DFT results

crystal & space group & case & theory & remark & result \\
\hline
FeCr2SeS3 & Cm & at 600 K & DFT-r2SCAN & - & lattice thermal conductivity 1.6 W/(m K); isotopically pure lattice thermal conductivity 1.6 W/(m K); lattice thermal conductivity in 100 nm grains 1.3 W/(m K); lattice thermal diffusivity 0.68 mm²/s; isochoric heat capacity 2.29 MJ/(m³ K); heat capacity weighted anharmonic linewidth percent of frequency 5.0 \\
SrLaMgNbO₆ & I-4 & holes & HSE06 with spin–orbit coupling & - & Seebeck coefficient at 300 K (doping 1e+18 per cm³) 721 μV/K; Seebeck coefficient at 300 K (doping 1e+19 per cm³) 523 μV/K; Seebeck coefficient at 300 K (doping 1e+20 per cm³) 329 μV/K; Seebeck coefficient at 300 K (doping 1e+21 per cm³) 156 μV/K \\
Cu₂SiSe₃ & Cmc2₁ & free carriers (electrons) & r2SCAN with spin–orbit coupling & The undoped crystal's own electrons and holes change the coefficient by 10 μV/K or more up to 10¹⁸ per cm³ at 900 K, and the second set's often at heavier doping and lower temperature too. Those values hang on the gap, and on giving electrons and holes the same relaxation time. r2SCAN usually makes a gap too narrow. HSE06 gives these bands a gap of 1.68 eV & Seebeck coefficient at 300 K (doping 1e+18 per cm³) -274 μV/K; Seebeck coefficient at 300 K (doping 1e+19 per cm³) -144 μV/K; Seebeck coefficient at 300 K (doping 1e+20 per cm³) -115 μV/K; Seebeck coefficient at 300 K (doping 1e+21 per cm³) -38 μV/K \\
Mn₂CrTaO₆ & R3 & - & r2SCAN+U & - & vibrational free energy (50 K) 65 meV/atom; vibrational free energy (100 K) 63 meV/atom; vibrational free energy (200 K) 54 meV/atom; vibrational free energy (298 K) 38 meV/atom; vibrational free energy (600 K) -48 meV/atom; vibrational free energy (1000 K) -219 meV/atom \\
InB4O7 & Pmn21 & - & r2SCAN and HSE06 & signs depend on the cell's orientation & piezoelectric stress coefficient (e15) 0.67 C/m²; piezoelectric stress coefficient (e24) 1.75 C/m²; piezoelectric stress coefficient (e31) 0.86 C/m²; piezoelectric stress coefficient (e32) 1.22 C/m²; piezoelectric stress coefficient (e33) 0.48 C/m² \\
SmSF & P4/nmm & at 600 K & DFT-r2SCAN & - & frequency below which heat is carried (50%) 67 cm-1; frequency below which heat is carried (90%) 205 cm-1 \\
SrCu₂O₂ & I4₁/amd & - & DFT-r2SCAN & - & Frohlich mass (hole) 1.4 m_e; Frohlich mass (electron) 0.33 m_e \\
BiOSe & I4/mmm & holes & r2SCAN with spin–orbit coupling & The undoped crystal's own electrons and holes change the coefficient by 10 μV/K or more up to 10¹⁹ per cm³ at 600 K and up to 10²⁰ at 900 K, and the second set's often at heavier doping and lower temperature too. Those values, of which some even have their sign reversed, hang on the gap, and on giving electrons and holes the same relaxation time. r2SCAN usually makes a gap too narrow. HSE06 gives these bands a gap of 0.86 eV & Seebeck coefficient at 300 K (doping 1e+18 per cm³) 674 μV/K; Seebeck coefficient at 300 K (doping 1e+19 per cm³) 476 μV/K; Seebeck coefficient at 300 K (doping 1e+20 per cm³) 282 μV/K; Seebeck coefficient at 300 K (doping 1e+21 per cm³) 105 μV/K \\
TeSe₂ & R-3m & - & HSE06 with spin–orbit coupling & - & undoped Seebeck coefficient with scattering by density of states (300 K) -519 μV/K; undoped Seebeck coefficient with scattering by density of states (600 K) -261 μV/K; undoped Seebeck coefficient with scattering by density of states (900 K) -177 μV/K \\
Ba₂InGaO₅ & Imma & holes & HSE06 with spin–orbit coupling & - & Seebeck coefficient at 300 K (doping 1e+18 per cm³) 526 μV/K; Seebeck coefficient at 300 K (doping 1e+19 per cm³) 328 μV/K; Seebeck coefficient at 300 K (doping 1e+20 per cm³) 133 μV/K; Seebeck coefficient at 300 K (doping 1e+21 per cm³) 16 μV/K \\
MnS₆F₂ & C2/m & - & r2SCAN+rVV10 & - & highest phonon frequency 495 cm-1 \\
Cu₅Si & Cmmm & - & DFT-r2SCAN & - & rms displacement along one axis at 298 K (Cu) 0.083 Å; rms displacement along one axis at 298 K (Si) 0.083 Å \\